| crystal | space group | case | theory | remark | result |
|---|---|---|---|---|---|
| monoclinic HfO₂ | - | Hf-site Sr, total spin moment of 1 μB in the -1 charge state and 0 μB in the -2 charge state | DD-r²SCAN | one charge is never the lowest (negative U); such values missed their lab check | effective phonon energy (charge -1, along the -1/-2 configuration coordinate) 29 meV; relaxation energy (charge -2, from the geometry of charge -1) 1.69 eV; Huang Rhys factor (charge -2, from the geometry of charge -1) 52; effective phonon energy (charge -2, along the -1/-2 configuration coordinate) 29 meV; emission width at 0 K (electron capture at charge -1) 0.63 eV |
| beta-Si3N4 | P63/m | interstitial H next to interstitial O, net spin 0 μB at charge +1 and 1 μB at charge 0 | DD-r²SCAN | one charge is never the lowest (negative U); such values missed their lab check | effective phonon energy (charge +1, along the +1/0 configuration coordinate) 106 meV; relaxation energy (charge 0, from the geometry of charge +1) 4.23 eV; Huang Rhys factor (charge 0, from the geometry of charge +1) 75; effective phonon energy (charge 0, along the +1/0 configuration coordinate) 55 meV |
| α-quartz O₂Si | P3₂21, #154 | complex formed by Si-site As and interstitial H, total magnetic moment 1 μB for q = +1 and 0 μB for q = 0, metastable configuration at q = +1 | DFT-r2SCAN | it has rearranged away from the named sites; one charge is never the lowest (negative U); such values missed their lab check | effective phonon energy (charge +1, along the +1/0 configuration coordinate) 41 meV; relaxation energy (charge 0, from the geometry of charge +1) 1.44 eV; Huang Rhys factor (charge 0, from the geometry of charge +1) 27; effective phonon energy (charge 0, along the +1/0 configuration coordinate) 45 meV; emission width at 0 K (electron capture at charge +1) 0.59 eV |
| monoclinic GaInO₄Zn | P2/m, #10 | complex formed by interstitial H and an O self-interstitial, ordered-cation model, N↑ − N↓ equivalent to 1 μB at q = +2 and 0 μB at q = +1, q = +1 not in its lowest-energy configuration but a metastable one | DD-r²SCAN | the pair isn't bound at some charges; one vibration describes it poorly; such values missed their lab check | effective phonon energy (charge +2, along the +2/+1 configuration coordinate) 43 meV; Huang Rhys factor (charge +1, from the geometry of charge +2) 35; effective phonon energy (charge +1, along the +2/+1 configuration coordinate) 44 meV; emission width at 0 K (electron capture at charge +2) 0.47 eV |
| c-Si | - | substitutional Sc, total spin moment of 1 μB in the 0 charge state and 0 μB in the -1 charge state | DFT-r2SCAN | such values missed their lab check | effective phonon energy (charge 0, along the 0/-1 configuration coordinate) 12 meV; relaxation energy (charge -1, from the geometry of charge 0) 0.18 eV; Huang Rhys factor (charge -1, from the geometry of charge 0) 13; effective phonon energy (charge -1, along the 0/-1 configuration coordinate) 14 meV; emission width at 0 K (electron capture at charge 0) 0.08 eV |
| baddeleyite (O₂Zr) | - | Zr-site Hg, total magnetic moment 1 μB for q = +1 and 0 μB for q = 0, metastable configuration at q = +1 | DFT-r2SCAN | such values missed their lab check | effective phonon energy (charge +1, along the +1/0 configuration coordinate) 26 meV; relaxation energy (charge 0, from the geometry of charge +1) 0.85 eV; Huang Rhys factor (charge 0, from the geometry of charge +1) 25; effective phonon energy (charge 0, along the +1/0 configuration coordinate) 26 meV; emission width at 0 K (electron capture at charge +1) 0.48 eV |
| bixbyite In₂O₃ | - | In-site Be, In site surrounded by 6 O atoms averaging 2.19 Å away, m_tot(q = +1) = 2 μB, m_tot(q = 0) = 1 μB | DFT-HSE06 | the same atoms are lower as another defect; such values missed their lab check | effective phonon energy (charge +1, along the +1/0 configuration coordinate) 27 meV; relaxation energy (charge 0, from the geometry of charge +1) 1.11 eV; Huang Rhys factor (charge 0, from the geometry of charge +1) 32; effective phonon energy (charge 0, along the +1/0 configuration coordinate) 31 meV |
| A-La₂O₃ | - | La vacancy, total magnetic moment 1 μB for q = 0 and 0 μB for q = -1, metastable configuration at q = -1 | DFT-r2SCAN | the same atoms are lower as another defect; such values missed their lab check | effective phonon energy (charge 0, along the 0/-1 configuration coordinate) 22 meV; relaxation energy (charge -1, from the geometry of charge 0) 1.25 eV; Huang Rhys factor (charge -1, from the geometry of charge 0) 37; effective phonon energy (charge -1, along the 0/-1 configuration coordinate) 30 meV; emission width at 0 K (electron capture at charge 0) 0.52 eV |
| α-GaN | - | interstitial Ag, total spin moment of 1 μB in the +2 charge state and 0 μB in the +1 charge state | DFT-r2SCAN | one charge would lose its carrier to a band; such values missed their lab check | effective phonon energy (charge +2, along the +2/+1 configuration coordinate) 23 meV; relaxation energy (charge +1, from the geometry of charge +2) 0.41 eV; Huang Rhys factor (charge +1, from the geometry of charge +2) 13; effective phonon energy (charge +1, along the +2/+1 configuration coordinate) 24 meV; emission width at 0 K (electron capture at charge +2) 0.33 eV |